We ran r²SCAN on WSTe (No. 51) and found that its theoretical band gap Eg is 0.94 eV.
We ran MACE-MPA-0 (machine-learned potential) on chlorine on the tellurium site (3-fold site) in AsTe2 (No. 12) (1 in 24) and found that its energy of substitution is -0.86 eV.